compound	symmetry	theory	result
Fe2AuO	Ima2	r²SCAN	V_zz at the O nucleus -1.98 ×10²¹ V/m²; asymmetry parameter of the electric field gradient at O 0.96; absolute value of the nuclear quadrupole coupling constant of oxygen 1.23 MHz; frequency of the uppermost O NQR line 0.327 MHz
UBrF2	Cmcm	r2SCAN+U	V_zz at the Br nucleus 13.8 ×10²¹ V/m²; asymmetry parameter of the electric field gradient at Br 0.92; absolute value of the nuclear quadrupole coupling constant of bromine 103 MHz; frequency of the uppermost Br NQR line 58.3 MHz; V_zz at the F nucleus -3.57 ×10²¹ V/m²; asymmetry parameter of the electric field gradient at F 0.17